Calculated properties

Be2TeSe (Pna21) / r²SCAN+rVV10 / bulk modulus B: 70 GPa
Mg2Zr3N5 (I4/mmm) / r²SCAN+rVV10 / bulk modulus B: 228 GPa
Y2Sc3O7 (C2/m) / r²SCAN / bulk modulus B: 185 GPa
SrPt3O4 (Pm-3n) / r²SCAN / bulk modulus B: 199 GPa
Ge2Te3 (R-3m) / GGA-PBEsol / bulk modulus B: 52 GPa
Hf2Sb3 (P4/nmm) / r²SCAN+rVV10 / bulk modulus B: 92 GPa
AgAlTe3 (Pnma) / r²SCAN / bulk modulus B: 30 GPa
CsCuO (Pnma) / r²SCAN+U / bulk modulus B: 25 GPa
Ta6CoSb (Pm-3) / r²SCAN / bulk modulus B: 201 GPa
Co2As (Amm2) / r²SCAN / bulk modulus B: 171 GPa
BiAsTe3 (R3m) / r²SCAN+rVV10 / bulk modulus B: 31 GPa
Ni2BeSi (Fm-3m) / r²SCAN / bulk modulus B: 218 GPa
KBa3Hf2Nb2O12 (P4/mmm) / r²SCAN+rVV10 / bulk modulus B: 183 GPa
LiZnAlS3 (Cc) / r²SCAN / bulk modulus B: 56 GPa
RbSbO2 (C2/c) / r²SCAN+rVV10 / bulk modulus B: 31 GPa
CrPt2 (Immm) / r²SCAN / bulk modulus B: 216 GPa
Zr4Ni4GaGe2As (I-42m) / r²SCAN / bulk modulus B: 147 GPa
LiMnAu6 (Fm-3m) / r²SCAN / bulk modulus B: 126 GPa
La4Ti2W7O27 (P321) / r²SCAN / bulk modulus B: 223 GPa
TaW (P4/nmm) / r²SCAN / bulk modulus B: 254 GPa
ZnBeSe2 (P-4m2) / r²SCAN / bulk modulus B: 72 GPa
AlTi4N5 (P3m1) / r²SCAN / bulk modulus B: 273 GPa
Li2YAg2Te4 (P-3m1) / r²SCAN+D4 / bulk modulus B: 35 GPa
Mg4Al2Te7 (C2) / r²SCAN / bulk modulus B: 31 GPa
Cu2GeO3 (Cmc21) / r²SCAN+U / bulk modulus B: 37 GPa
Al2BiAs (I-42d) / r²SCAN / bulk modulus B: 58 GPa
Sm3O3(PO4) (C2/m) / r²SCAN / bulk modulus B: 113 GPa
Fe2Co3Al (Cmmm) / r²SCAN / bulk modulus B: 205 GPa
Ir3Sn2Sb (P-62m) / r²SCAN / bulk modulus B: 166 GPa
Cu2Ta4O11 (C222_1) / r²SCAN+U / bulk modulus B: 185 GPa
Cs6Rb2HfSnO8 (P1) / r²SCAN / bulk modulus B: 22 GPa
AlSbO3 (R-3) / r²SCAN / bulk modulus B: 37 GPa